Computed values

[PBEsol] Ti₂Al (space group Cmcm): electron-phonon resistivity at 300 K = 59.7 μΩ·cm
[r²SCAN] TiV₆Ga (space group Amm2) (remark: doubtful): electron-phonon resistivity at 300 K = 70.8 μΩ·cm